1. a-InGaO (In:Ga = 2:1), O atom (neighbours Ga at 1.92 Å (which has 4 O), Ga at 1.93 Å (6 O), In at 2.23 Å (4 O), In at 2.62 Å (7 O); 2.34 Å from the defect) at an O vacancy (charge 0; the missing O was bonded to 2 In and 1 Ga; nearest metals In at 1.5 Å, In at 1.8 Å, Ga at 1.9 Å, Ga at 3.5 Å and In at 3.6 Å), spectral broadening 1 eV, measured ZnO peak used as the energy calibration standard: r2SCAN with a full core hole (remark: not checked against measurements; a learned potential made the glass) X-ray absorption cross-section σ at O K-edge peak 1 of 3 0.98 Mb, σ_peak (O K-edge, 2nd of 3 peaks) 0.94 Mb, peak absorption cross section σ_peak at the oxygen K edge (3rd peak out of 3) 0.46 Mb
2. monoclinic HfO2 in P21/c, Lu on Hf's site next to W on Hf's site, charge -1, spin 1, about C1 symmetry, nucleus: Hf with 7 O at 2.00 to 2.28 Å, 3.39 Å from the atom with the most spin: HSE06 site spin magnetisation (Voronoi-cell integration) 0.011 electrons, integrated d spin density inside the atomic PAW sphere 0.010 electrons
3. a 2-atom Nb cluster on α-cristobalite SiO2(101) with 2.4 OSiMe3 and 2.4 OH per nm², lowest form found, unreacted with the surface: rev-vdW-DF2 (remark: the same calculation in r2SCAN+rVV10 missed its lab check; an atom lies within the surface; may include a change of the surface itself; rests on an intact structure that is metastable against reacting with the surface; the flat form isn't level) binding energy per atom relative to isolated adatoms (positive = bound) 2.17 eV, E_detach (one atom to an isolated adatom) 4.34 eV
4. oxidation of the Cd–S bond in the CdS cluster model Cd(OH)(H2O)2-SH by Br2 in aqueous solution, stepwise oxidation mechanism, 3 additional explicit waters, etchant concentration 1 mol/L: ωB97M-V/SMD//B3LYP-D4 (remark: this method missed its lab check; no saddle was found, so a constrained structure stands in for it; includes the metal's uptake of water; the metal may hold too few waters) relative electronic energy of TS1 (S–Br bond forming, separated reactants = 0) -71.5 kJ/mol
5. ordered Mg0.25Zn0.75Se in P-43m, vanadium on the Zn site, chemically ordered alloy: HSE06 (remark: less sure for a partly filled d or f shell; the host's gap may be too narrow; this method missed its lab check) (+1/0) donor level above the valence band 1.42 eV, donor ionization energy (+1/0) 1.22 eV
6. C1 N4 Si2 in Aea2, K on the Si site: HSE06 (remark: the host's gap may be too narrow) (+3/+1) transition level above the valence band 1.29 eV, (+3/+1) transition level below the conduction band 4.49 eV, (+1/−1) transition level above the valence band 1.77 eV, (+1/−1) transition level below the conduction band 4.01 eV, (−1/−2) double acceptor level above the valence band 1.95 eV, (−1/−2) double acceptor level below the conduction band 3.83 eV
7. a-GaZnO (Ga:Zn = 1:2), O atom (bonded to 2 Ga and 1 Zn; 2.67 Å from the defect) at an O vacancy with one H 3.8 Å away (charge -1; as H on metal; the missing O was bonded to 2 Ga and 1 Zn; the metals nearest to the vacant site are Zn at 1.7 Å, Ga at 1.8 Å, Zn at 2.1 Å, Zn at 2.4 Å and Zn at 2.8 Å): r2SCAN (remark: not checked against measurements; a learned potential made the glass; metals trap two of the electrons, and in HSE06 such forms are almost never as stable as charge +1; without the cell's charged background, about 0.2 eV higher per unit of positive charge; with the core hole its sign may differ) O 1s binding energy shift in the initial-state approximation, relative to the O mean in the pristine film -0.02 eV, initial-state O 1s core-level binding energy shift relative to the same atom in the defect-free structure -0.30 eV
8. InGaZnO4 (amorphous, low density, 5.53 g/cm³), O atom (bonded to 2 In, 1 Ga and 1 Zn; 2.95 Å from the defect) at an O vacancy with one H 2.7 Å away (charge -1; as H on metal; the missing O was bonded to 1 Ga and 2 Zn; the metals nearest to the vacant site are Ga at 1.4 Å, Zn at 1.8 Å, Ga at 2.9 Å, Zn at 3.4 Å and Ga at 3.7 Å): HSE06 on r2SCAN geometries (remark: such values missed their lab check; a learned potential made the glass; metals trap two of the electrons, and in HSE06 such forms are almost never as stable as charge +1; the sign means little, as η is near 1) ¹⁷O QCC (C_Q) 3.73 MHz
9. NH3* → NH2* + H* step on the (0001) facet of Ru precovered with 1.3 hfac per nm², 1.59 nm² cell, hfac: hexafluoroacetylacetonate: harmonic transition-state theory on RPBE//rev-vdW-DF2 log₁₀ of the forward rate constant k_f (s⁻¹) at 200 °C -0.7, log₁₀ of the forward rate constant k_f (s⁻¹) at 300 °C 1.8, log₁₀ of the forward rate constant k_f (s⁻¹) at 400 °C 3.6, log10 of the reverse rate constant in s⁻¹ at 300 °C, per site at unit coverages 3.5
10. Al2O3/Si(001), Si atom (bonded to 1 F at 1.60 Å, 1 O at 1.65 Å and 2 Si at 2.31 to 2.33 Å; bonded to the added F; 0.8 Å into the Si from the interface) at a Si dangling bond (backed by two Si and one O) with added F (charge 0; 0.2 Å into the Si from the interface) in a stack: HSE06 ΔSCF (remark: atoms' shifts narrowly missed their lab check; one small model of the interface; the frozen core made Si's shifts 12% too large in test molecules) Si 2p chemical shift relative to the same atom in the absence of the defect 1.00 eV
11. Os2Al3 in I4/mmm, free-standing 1.32 nm thick (110) film, 6 atomic layers: RPBE on rescaled r2SCAN geometries (remark: not checked against measurements) energy ΔE above the bulk crystalline phase (T = 0 K) 0.262 eV/atom, effective surface energy γ_eff at 0 K (excess energy per nominal area) 1.98 J/m^2
12. oxygen vacancy in amorphous indium–gallium–zinc oxide (In:Ga:Zn atomic ratio 3:1:1), structure 7, 168 atoms per cell: HISS (remark: a learned potential made the glass; not checked against measurements) E_C − ε(+2/0) with each charge state at its lowest-energy site -0.23 eV